LiCa2Mg3Au6 (Cmmm) | LDA (remark: doubtful: it includes the strain energy of another functional's geometry) | energy of mixing from CaMgAu2 and LiMgAu2 in the P4/mmm structure 23.74 meV/atom
Li2CaMg3Au6 (Cmmm) | LDA (remark: doubtful: it includes the strain energy of another functional's geometry) | energy of mixing from CaMgAu2 and LiMgAu2 in the P4/mmm structure 42.97 meV/atom